Computed values

| Formula | Case | Method | Breaking In–Cl bond length [angstrom] | Mayer bond order for the In-Cl bond being cleaved | Interatomic distance of the H–H bond undergoing cleavage [angstrom] | Mayer bond order of the breaking H-H bond | Length of the developing indium–hydrogen bond [angstrom] | Mayer bond order between the bond-forming In and H atoms |
|---|---|---|---|---|---|---|---|---|
| gas-phase TS for protolytic formation of InH3 from InH2Cl and H2 with release of HCl | singlet path | ωB97X-D3(BJ) | 2.71 | 0.41 | 1.17 | 0.30 | 1.87 | 0.59 |